Calculated properties

At the r2SCAN+D3(BJ) level, IrSF (space group R3m) shows a calculated band gap of 1.5 eV. At the r2SCAN meta-GGA level, Ag₂PbZrS₂Se₂ (space group C2) shows a calculated band gap of 0.9 eV.